Computed values

1. CoSi2 in Fm-3m, #225, Co randomly substituted for Si, 9% Si-site defects, equivalent to 5.8 in every 100 lattice sites, spins initialized ferromagnetically: PBEsol minimum Co–Co nearest-neighbor distance 2.25 angstrom, minimum Co–Si nearest-neighbor distance 2.25 angstrom, minimum Si–Si nearest-neighbor distance 2.61 angstrom